[ωB97M-V//ωB97X-D3(BJ)] gas-phase dissociative ionization e⁻ + BH2(NHtBu) → BH(NHtBu) + H⁺ + 2 e⁻ (remark: not checked against measurements): thermochemical reaction threshold ΔE(0 K) = 17.99 eV
[r2SCAN on HSE06 geometries] wurtzite GaN in P63mc, interstitial Ni, charge +2, spin 1, about C3v symmetry, nucleus: Ni with 6 N at 2.08 to 2.33 Å and 6 Ga at 2.29 to 2.63 Å, part of the defect and with the most spin (remark: transition-metal guests' couplings missed their lab check; much of the isotropic part may be the PAW potential's error; the orbital term is left out, and may be large): A_iso(⁶¹Ni) = 54.5 MHz
[GGA-PBEsol] H/Ge(110) (H-capped everywhere but the reacting site), band of the Ge-H stretch of GeH bonded to three Ge (2 modes per cell) at the reacting site before the step H2S(g) → SH* + H* (at two bonded surface atoms (bare Ge and bare Ge)), 1.4 nm² surface cell: harmonic band position averaged over modes with intensities as weights = 1971 cm-1
[HSE06-D3(BJ)//r2SCAN+rVV10] fluorinated wurtzite ZnO(10-10), with 11.9 F per nm², reaction Zn* + F* + Sn(acac)2(g) → Zn(acac)* + SnF(acac)(g) at a top Zn atom (originally bonded to 4 F and 1 O), 1.34 nm² cell (remark: not checked against measurements; the surface is metastable, as it has a lower form): ΔE_uptake of the ligand = -0.85 eV
[r2SCAN + Boltzmann transport with a constant relaxation time] LaPd2Ge2 in I4/mmm, r2SCAN structure (remark: this method missed its lab check on Hall coefficients for a constant mean free path): ordinary low-field Hall coefficient R_H for B ∥ a at 295 K (negative for electrons) = 2.04 ×10⁻¹⁰ m³/C, R_H (ordinary, B → 0, B ∥ c, T = 295 K, negative if electron-like) = -2.17 ×10⁻¹⁰ m³/C, direction-averaged ordinary low-field Hall coefficient R_H at 295 K (negative for electrons) = 0.634 ×10⁻¹⁰ m³/C
[RPBE//rev-vdW-DF2] the reaction COOH* → CO2* + H* on Ru(0001) (remark: not checked against measurements): reaction energy with each species adsorbed separately = 0.04 eV
[PBEsol + dilute-defect thermodynamics] Al₃Ru₂ in I4/mmm, No. 139, point defect Alᵢ (remark: not checked against measurements; a host atom left its site as it relaxed): effective E_f of the defect in stoichiometric material at low T = 5.22 eV
[optB86b-vdW on r2SCAN geometries] AlNi in Pm3̄m, No. 221, vacancy-assisted zinc migration, replacing aluminum, paired with a vacancy on the Al sublattice, rich limits from elemental solids or vacancy formation energy falling to zero, secondary compounds ignored (remark: the same calculation in r2SCAN missed its lab check; an upper bound; diffusion in real samples may be far faster): activation energy of diffusion with equilibrium vacancies, Ni-rich = 2.62 eV, activation energy of diffusion with equilibrium vacancies, Al-rich = 3.68 eV
[r2SCAN + T-matrix and Boltzmann transport] BN in F4̄3m, No. 216, point defect As_B, net charge +1, 1 unpaired e⁻, 1E20 defects/cc, free-carrier scattering omitted (remark: this method missed its lab check on dopants that give free carriers; leaves out scattering by the defect's spin or reorientation): lattice thermal conductivity κ_L at 300 K in the mass-only approximation for defect scattering = 353 W/m·K
[a collision-limit estimate on r2SCAN-D4//PBE0-D3(BJ)] gas-phase reaction YCl → Y + Cl (remark: not checked against measurements): log10 of the upper-bound first-order rate constant (s⁻¹) in the high-pressure limit at 200 °C = -41.0, log10 of the upper-bound first-order rate constant (s⁻¹) in the high-pressure limit at 300 °C = -31.2, log10 of the upper-bound first-order rate constant (s⁻¹) in the high-pressure limit at 400 °C = -24.3
[HSE06 at r2SCAN's lattice] β-Ga₂O₃ in C2/m, No. 12, point defect Nᵢ, charge 0, at a 3-fold site of O, C1 symmetry, local vibrational mode: the only one, mainly a stretch of O-N (remark: its lab check passed, but had no case like this): vibrational frequency in the harmonic approximation = 1339 cm-1
[HSE06-D3(BJ)//r2SCAN+rVV10 with a ωB97M-V cluster correction] Si₀.₅Ge₀.₅(001)-(2×1) with H background coverage around the reaction site, fully strained to Si (−2.0%), reaction SiHCl3(g) → SiHCl2* + Cl* (dissociative adsorption; SiHCl2 goes to the Ge atom and Cl to the Si atom) at the two atoms of one dimer (bare Si and bare Ge), 2.36 nm² supercell (remark: r2SCAN+rVV10 missed its lab check on barriers; a barrierless path may exist; one random arrangement of the alloy): activation energy from the adsorbed state = 0.40 eV, apparent activation energy (TS relative to the separated reactants) = -0.20 eV, activation energy of the reverse reaction = 2.09 eV, maximum uphill energy along the reaction pathway, from any state to any later one = 0.40 eV
[RPBE] orthorhombic PdSi (remark: not checked against measurements): electron-phonon coupling strength λ = 0.376, λ_tr along the a axis = 0.418, transport electron-phonon coupling constant λ_tr along b = 0.465, transport electron-phonon coupling constant λ_tr along c = 0.368, ω_ln (log-averaged phonon frequency) = 15.3 meV
[r²SCAN] amorphous In-Ga oxide (In:Ga = 3:1), O atom (bonded to 2 In and 1 Ga; 3.46 Å from the defect) at interstitial H (charge -1; as H on metal; nearest metals In at 1.8 Å, In at 2.0 Å, Ga at 3.3 Å, Ga at 3.4 Å and Ga at 3.5 Å) (remark: not checked against measurements; a learned potential made the glass; usually not the lowest form at this charge; includes a lasting rearrangement of the glass; without the cell's charged background, about 0.2 eV higher per unit of positive charge; with the core hole its sign may differ): O 1s BE shift (initial state only) vs. mean O BE of the defect-free film = -0.14 eV, initial-state chemical shift of the O 1s XPS binding energy from the same atom's defect-free value = 0.18 eV
[PBEsol on r2SCAN+rVV10 geometries] free-standing (001) slab of polar orthorhombic (Pca21) HfO₂ with 6 cation layers, polar direction [001], 1×2 periodicity, 2 each of OH⁻/H⁺ adsorbed on the positive/negative surface, 2 Hf-site Al and 1 V_O, all per 52 Å² cell, dopants in the film's center (remark: not checked against measurements; the doped film is only metastable): energy to dissolve Al from α-alumina, with the displaced host cations forming monoclinic HfO₂ = 0.950 eV per Al
[rev-vdW-DF2] the reaction TiF4* + AlCl2* → AlCl2F* + TiF3* on Al-terminated Al3Ti(110) (remark: this method missed its lab check): ΔE‡ from the separately adsorbed reactants = 0.59 eV
[GGA-PBEsol] Pca2₁ ZrO₂ with 25% Ti on the cation sites, mechanically free, single Zr₂₄Ti₈O₆₄ SQS, monodomain, long axis as 1, polarization as 3, sign of P taken from the fluorite reference (remark: not checked against measurements): piezoelectric constant e31 = -4.74 C/m², piezoelectric constant e32 = -3.37 C/m², piezoelectric constant e15 = -1.01 C/m², piezoelectric constant e24 = 0.85 C/m²
[scalar-relativistic Hartree-Fock] an isolated pair of neutral Mg and Cr atoms, lowest electronic state found, head-on collision, by centre-of-mass energy (remark: not checked against measurements): internuclear separation at closest approach for E = 1 eV = 2.327 angstrom, internuclear separation at closest approach for E = 3 eV = 1.946 angstrom, internuclear separation at closest approach for E = 10 eV = 1.516 angstrom, internuclear separation at closest approach for E = 30 eV = 1.197 angstrom, internuclear separation at closest approach for E = 100 eV = 0.905 angstrom, internuclear separation at closest approach for E = 300 eV = 0.637 angstrom
[PBEsol ΔSCF on r2SCAN+rVV10 geometries] hydroxylated α-Al₂O₃ (0001) facet with bridge-bonded OH at a surface concentration of 15.3/nm², surface O atom (bonded to H and 2 Al, and to Hf of the adsorbate; donating an H bond to N; level with the adsorbate-free surface's top heavy atom) beside the adsorbed product of the step O-H* + O-Hf(NEtMe)3* → (O)2Hf(NEtMe)2* + HNEtMe (earlier: Hf(NEtMe)4 binds at O-H and loses NEtMe as HNEtMe), θ = 0.73 nm⁻² (remark: its lab check passed, but had no case like this; the product may have lower forms): BE(O 1s) relative to E_vac of the surface prior to adsorption (single-line experimental calibration) = 535.85 eV, O 1s BE shift from the substrate signal = 1.51 eV
[r²SCAN] amorphous indium zinc oxide with an atomic In:Zn ratio of 1:3, O atom (bonded to 1 In and 3 Zn; 3.59 Å from the defect) at an O vacancy (charge 0; the missing O was bonded to 1 In and 3 Zn; nearest metals Zn at 1.7 Å, Zn at 1.9 Å, In at 2.2 Å, Zn at 2.4 Å and Zn at 3.1 Å) (remark: such values missed their lab check; a learned potential made the glass; it may ionize in a larger cell): ¹⁷O quadrupole coupling constant (C_Q) = 2.24 MHz, EFG tensor asymmetry = 0.24
[r2SCAN-D4/SMD//B3LYP-D4] cleavage of the Ge–Si bond by aqueous H₂F₃⁻ in the GeH₂(SiH₃)-SiH₃ cluster model of SiGe, adduct-free direct pathway, 1 M etchant, 3 added explicit waters (remark: this method missed its lab check; ωB97M-V's barriers for Ge and SiGe are far above those from measured etch rates): activation free energy at 25 °C (largest rise from the reactants or any earlier minimum) = 160.7 kJ/mol, log10 of the per-bond transition state theory rate in s⁻¹ at 25 °C in 1 M etchant = -15.4
[r2SCAN-D4//PBE0-D3(BJ)] gas-phase reaction Ru(allyl)2(CO)2 + H2 → Ru(allyl)H(CO)2 + propene (remark: not checked against measurements; oxidative addition wasn't searched): enthalpy of activation at 298 K (one step, relative to separated reactants) = 110.3 kJ/mol
[ωB97X-D3(BJ)] gaseous NH3⁺, doublet, cation of: ammonia: N Hirshfeld charge = 0.22 e, partial charge per H atom (Hirshfeld) = 0.26 e, Hirshfeld spin density on N = 0.90, per-atom H Hirshfeld spin population = 0.04
[HSE06 on r2SCAN geometries] amorphous In-Ga-Zn-O (In:Ga:Zn = 4:2:3), O atom (bonded to 1 Ga and 3 Zn; 2.64 Å from the defect) at an O vacancy holding one H (charge -1; as H on metal; the missing O was bonded to 1 In, 1 Ga and 2 Zn; nearest metals Zn at 1.6 Å, In at 2.0 Å, In at 2.2 Å, Zn at 2.3 Å and Ga at 3.0 Å) (remark: such values missed their lab check; a learned potential made the glass; it may ionize in a larger cell; metals trap two of the electrons, and in HSE06 such forms are almost never as stable as charge +1): ¹⁷O quadrupole coupling constant (C_Q) = 3.95 MHz
[r2SCAN ΔSCF on r2SCAN+rVV10 geometries] bare RuAl(110), surface Ru atom (bonded to H, 6 Al and 4 Ru; level with the adsorbate-free surface's top heavy atom; one of 3 alike) beside reacted SiH3(NEt2) (split into C4H11NSi (on Al and Ru) and 2 × H (on Ru)), coverage 1.00 per nm² (remark: its lab check passed, but had no case like this; other products may be lower): Ru 3d5/2 BE shift from the substrate signal = -0.02 eV, Ru 3d5/2 BE shift from the substrate line (initial-state part only) = 0.11 eV, final-state (screening) contribution to the Ru 3d5/2 binding energy shift from the substrate line = -0.13 eV
[scalar-relativistic r2SCAN] Fe–Se pair (neutral atoms, isolated), lowest electronic state found, relative to the separated-atom limit (remark: not checked against measurements): V(r = 1.2 Å) = 38.35 eV, V(r = 1.3 Å) = 23.09 eV, V(r = 1.4 Å) = 13.20 eV, V(r = 1.5 Å) = 6.682 eV, V(r = 1.6 Å) = 2.445 eV, V(r = 1.8 Å) = -1.894 eV
[r²SCAN] substitutional Cu on the Ta site in amorphous Ta₇₅Si₂₅, averaged over the different sites (remark: a learned potential made the glass): Bader effective charge of Cu, positive for electron loss = -0.60 e, Bader atomic volume of Cu = 13.9 Å3, μ(Cu) = 0.0 μ_B, NN distance around Cu = 2.36 angstrom
[GGA-PBEsol] Cu in Fm-3m, adsorbed atomic N on the (111) surface, unreconstructed, with the A step (close-packed, with a square microfacet), on the vicinal (557) surface with terraces 12.4 Å wide, one N per 7.6 Å of step (remark: not checked against measurements): energetic preference for the best step site over the best terrace site (positive for accumulation at steps) = 0.69 eV, step energy change Δβ per unit length (N moved from terrace to step) = -91 meV/Å, base-10 logarithm of the occupation of the most favourable step site relative to the most favourable terrace site (dilute Boltzmann approximation, 25 °C) = 11.6, base-10 logarithm of the occupation of the most favourable step site relative to the most favourable terrace site (dilute Boltzmann approximation, 200 °C) = 7.3, base-10 logarithm of the occupation of the most favourable step site relative to the most favourable terrace site (dilute Boltzmann approximation, 400 °C) = 5.1
[HSE06 (relaxed in HSE06)] Cl interstitial in amorphous Ga-Zn-O (Ga:Zn = 2:1), at a site where it rests at charge -1 as a chloride ion, with Cl bonded to Zn at 2.48 Å, Zn at 2.56 Å, Ga at 2.70 Å, Zn at 2.77 Å, Fermi level at the conduction band minimum, against ½Cl2 (remark: a learned potential made the glass; not checked against measurements; one site in one model): formation energy in charge state -1 = -1.95 eV
[rev-vdW-DF2] H* + WO(OH)* → H₂O* + WO* on Si-terminated tetragonal WSi₂(112) (remark: the saddle is only one stage's, and another may be higher; DFT didn't follow the whole path): r(W···O) of the scissile bond in the transition structure = 2.09 angstrom, r(O···H) of the newly forming bond in the transition structure = 1.33 angstrom, imaginary frequency of the transition state (magnitude, rigid slab) = 1375 cm-1, net charge on the adsorbate at the saddle point (Bader partitioning) = -0.74 e, ZPE(TS) − ZPE(reactant state) = -0.06 eV
[HSE06 on r2SCAN geometries] amorphous InGaZnO4, H atom (of a hydroxyl; nearest O at 0.965 and 2.32 Å; its O has Zn at 1.97 Å (which has 4 O), Zn at 2.05 Å (5 O)) at interstitial H (charge -1; as a hydroxyl; nearest metals Zn at 2.3 Å, Zn at 2.5 Å, Ga at 2.6 Å, Zn at 2.6 Å and Ga at 2.7 Å) (remark: such values missed their lab check, which had only other elements; a learned potential made the glass; metals trap two of the electrons, and in HSE06 such forms are almost never as stable as charge +1): C_Q(²H) = 0.303 MHz, EFG tensor asymmetry = 0.06
[ωB97M-V//ωB97X-D3(BJ)] gaseous ZnCl(StBu), name: (tert-butanethiolato)chlorozinc: Zn 4s contribution to the orbital occupied by the extra electron at the optimized anion geometry = 50 %, S 3p contribution to the orbital occupied by the extra electron at the optimized anion geometry = 14 %, Cl 3p contribution to the orbital occupied by the extra electron at the optimized anion geometry = 8 %, contribution from outside the free atoms' occupied shells to the extra electron's orbital in the optimised anion = 21 %, excess-electron orbital RMS radius (optimised anion) = 2.2 angstrom